We ran PET-OMAD-S (machine-learned potential) on Pd5PtAg2 in P2/m, no. 10 and found that its vt (polycrystal) is 1.954 km/s and its Debye temperature ΘD from the average sound velocity is 265.8 K. We ran DFT-PBEsol on MnCdCl2 in C2/m, no. 12 and found that its vt (polycrystal) is 1.218 km/s and its Debye temperature ΘD from the average sound velocity is 139.4 K. We ran DFT-PBEsol on LaMn2AlGaSi in P4mm, no. 99 and found that its vt (polycrystal) is 2.922 km/s and its Debye temperature ΘD from the average sound velocity is 375.4 K. We ran DFT-PBEsol on Sr2Sc2O5 in C2/m and found that its vt (polycrystal) is 3.556 km/s and its Debye temperature ΘD from the average sound velocity is 494.0 K.